We ran HSE06-D3//r2SCAN+rVV10 on AlMe2(OiPr) adsorbed on bare monoclinic HfO2(001) (coverage 0.95 per nm², reacted: split into AlC4H10O (on Hf and O) and CH3 (on Hf), 1 Al-C bond opened) (remark: not checked against measurements; counts from the monomer, though the vapour can be largely dimers; the surface is metastable, as it has a lower form; other products may be lower) and found that its reactive chemisorption energy, gas-phase reference (negative = exothermic) is -4.81 eV.
When H2(ads) on clean Ni(111) (coverage 1.20 per nm², reacted: split into 2 × H (on Ni), 1 H-H bond opened) is calculated with r2SCAN+rVV10 (remark: this method missed its lab check; other products may be lower), the reactive chemisorption energy, gas-phase reference (negative = exothermic) is -1.12 eV.
We ran RPBE-D3//r2SCAN+rVV10 on MoO2Cl2 adsorbed on GaN(10-10), with one F on each top Ga and one H on each top N (coverage 1.01 per nm², reacted: MoO2FCl2 (with F from the surface, on F and Ga)) (remark: not checked against measurements; other products may be lower) and found that its reactive chemisorption energy, gas-phase reference (negative = exothermic) is -0.87 eV.
When W(CO)6 adsorbed on bare Al(111) (coverage 0.91 per nm², reacted: split into WC6O5 (on Al) and O (on Al), 1 C-O bond opened) is calculated with rev-vdW-DF2 (remark: the same calculation in r2SCAN+rVV10 missed its lab check; other products may be lower), the reactive chemisorption energy, gas-phase reference (negative = exothermic) is -3.00 eV.
We ran rev-vdW-DF2//r2SCAN+rVV10 on TaCl5 adsorption on clean P4_2/mnm TiO2(110) (coverage 0.87 per nm², reacted: split into TaCl4 (on O and Ti) and Cl (on Ti), 1 Ta-Cl bond opened) (remark: not checked against measurements; depends on the slab's thickness; other products may be lower) and found that its reactive chemisorption energy, gas-phase reference (negative = exothermic) is -2.28 eV.
We ran vdW-DF2 on Zr(NMe2)4 adsorbed on bare TiN(111), ending in Ti (coverage 0.68 per nm², reacted: split into ZrC8H22N4 (on Ti) and 2 × H (on Ti), 2 C-H bonds opened) (remark: the same calculation in r2SCAN+rVV10 missed its lab check; other products may be lower) and found that its reactive chemisorption energy, gas-phase reference (negative = exothermic) is -5.91 eV.
When SiH3(NiPr2) adsorbed on Ge(100)-(2×1) with one OH and one H per dimer, all OH on the same side of the row (coverage 0.78 per nm², reacted: split into SiC6H17NO (with OH from the surface, unbound) and H (on Ge), 1 Si-H bond opened) is calculated with HSE06-D3//r2SCAN+rVV10 (remark: not checked against measurements; other products may be lower), the reactive chemisorption energy, gas-phase reference (negative = exothermic) is -1.65 eV.
We ran optB88-vdW on TiCp(NMe2)3 adsorbed on bare C54-TiSi2(001) (coverage 0.64 per nm², reacted: split into TiC6H18N3 (on Si and Ti) and C5H5 (on Ti), 5 Ti-C bonds opened and 1 Ti-H bond formed) (remark: not checked against measurements; the thin slab distorts; the surface is metastable, as it has a lower form; other products may be lower) and found that its reactive chemisorption energy, gas-phase reference (negative = exothermic) is -2.89 eV.
We ran ωB97M-V//r2SCAN+rVV10 on adsorption structure of SiH2Cl2 on bare, non-hydroxylated β-Si3N4(10-10) (coverage 0.76 per nm², reacted: split into SiH2Cl (on N) and Cl (on Si), 1 Si-Cl bond opened) (remark: not checked against measurements; other products may be lower) and found that its reactive chemisorption energy, gas-phase reference (negative = exothermic) is -4.37 eV.
When SiH2I2 adsorbed on Si0.5Ge0.5(100), with OH on each dimer's Si and H on its Ge, on alternate sides of the row (coverage 0.82 per nm², reacted: split into SiH2I (on Ge) and I (on Si), 1 I-Si bond opened) is calculated with ωB97M-V//r2SCAN+rVV10 (remark: not checked against measurements; one random arrangement of the alloy; other products may be lower), the reactive chemisorption energy, gas-phase reference (negative = exothermic) is -0.84 eV.
When BCl3 adsorption on clean P4_2/mnm GeO2(110) (coverage 0.93 per nm², reacted: split into BCl2 (on O) and Cl (on Ge), 1 B-Cl bond opened) is calculated with ωB97M-V//r2SCAN+rVV10 (remark: not checked against measurements; depends on the slab's thickness; other products may be lower), the reactive chemisorption energy, gas-phase reference (negative = exothermic) is -2.17 eV.
When MoO2Cl2 on Si(100)-(2×1) with each dimer atom capped by a single Br (coverage 0.85 per nm², reacted: MoO2Cl2Br (with Br from the surface, on Si)) is calculated with HSE06-D3//r2SCAN+rVV10 (remark: not checked against measurements; other products may be lower), the reactive chemisorption energy, gas-phase reference (negative = exothermic) is -0.51 eV.
When trisilylamine adsorbed on bare bixbyite In2O3(111) (coverage 0.56 per nm², reacted: split into Si3NH7 (on In and O), H (on O) and H (on In), 2 Si-H bonds opened) is calculated with rev-vdW-DF2//r2SCAN+rVV10 (remark: not checked against measurements; electrons probably enter the slab's conduction band, so it's sensitive to the cell and method; other products may be lower), the reactive chemisorption energy, gas-phase reference (negative = exothermic) is -3.04 eV.
We ran r2SCAN+rVV10 on SiH2(NHtBu)2 adsorbed on bare wurtzite ZnO(10-10) (coverage 0.54 per nm², reacted: split into SiC8H21N2 (on O and Zn) and H (on Zn), 1 Si-H bond opened) (remark: not checked against measurements; other products may be lower) and found that its reactive chemisorption energy, gas-phase reference (negative = exothermic) is -3.17 eV.
When CCTBA adsorbate on a pristine titanium(0001) surface (coverage 0.84 per nm², reacted: 1 of its Co on 3 Ti, 1 of its O on 1 Ti, 5 of its C on 3 Ti, 4 of its O on 3 Ti, 1 of its Co on 2 Ti, rearranged, and in the adsorbate 1 Co-Co bond opened and 1 C-C and 1 Co-C bonds formed) is calculated with vdW-DF2 (remark: the same calculation in r2SCAN+rVV10 missed its lab check; other products may be lower), the reactive chemisorption energy, gas-phase reference (negative = exothermic) is -11.18 eV.
When NF3 adsorbed on bare GaAs(110) (coverage 0.74 per nm², reacted: split into NF (on As and Ga) and 2 × F (on Ga), 2 F-N bonds opened) is calculated with rev-vdW-DF2//r2SCAN+rVV10 (remark: the same calculation in r2SCAN+rVV10 missed its lab check; other products may be lower), the reactive chemisorption energy, gas-phase reference (negative = exothermic) is -3.81 eV.
We ran r2SCAN+rVV10 on trimethylgallium adsorbed on clean TiC(100) (coverage 0.82 per nm², reacted: split into GaC2H6 (on C) and CH3 (on C and Ti), 1 Ga-C bond opened) (remark: this method missed its lab check; other products may be lower) and found that its reactive chemisorption energy, gas-phase reference (negative = exothermic) is -1.81 eV.
We ran r2SCAN+rVV10 on acetic acid adsorbed on bare tetragonal SrTiO3(001), SrO-ended (coverage 0.83 per nm², reacted: split into C2H3O2 (on Sr) and H (on O), 1 O-H bond opened) (remark: the real surface's reconstruction is left out; other products may be lower) and found that its reactive chemisorption energy, gas-phase reference (negative = exothermic) is -2.62 eV.
When OH on pristine WC(0001) with an outermost W layer (coverage 1.14 per nm², reacted: split into O (on W) and H (on W), 1 O-H bond opened) is calculated with r2SCAN+rVV10 (remark: this method missed its lab check; other products may be lower), the reactive chemisorption energy, gas-phase reference (negative = exothermic) is -5.88 eV.